DFT results

LDA gives Si2GeC [Cm, No. 8] a near-Fermi-level density of states (DOS, window half-width ≈ 0.4 eV) of 0.073 states/eV per atom.